Calculated properties

- a Si dangling bond (backed by three C) with N in place of the Si near the interface of SiO2 on the polar faces of 4H-SiC (model 2), 0.8 Å into the 4H-SiC from interface 1, the Si face, (0001), of 4H-SiC against SiO2: hybrid DFT (HSE06) (remark: one site in one model) net spin polarization N↑ − N↓ in charge state +1 1 μB, N–C bond length, the shortest bond of the N atom, in charge state +1 1.516 Å, q_IAO(N), charge state +1 0.03 e, largest local magnetic moment by Hirshfeld analysis, on N, charge state +1 0.46 μB
- interstitial Ti defect in the near-interface region of model 2 of the SiO2/Si(001) stack, 1.0 Å into the Si from interface 1, bonded to 3 O + 1 Si at charge +2, bonded to 3 O + 1 Si at charge -1: hybrid DFT (HSE06) (remark: one site in one model) net spin polarization N↑ − N↓ in charge state +2 0.00 μB, Ti–O bond length, the shortest bond of the Ti atom, in charge state +2 1.730 Å, q_IAO(Ti), charge state +2 1.38 e